{"compound": "Co2Cu4NiPt(11-20)", "space_group": "P3m1", "system": "6.4 Å thick film", "method": "DFT (r2SCAN)", "γ_surf [J/m²]": 1.9}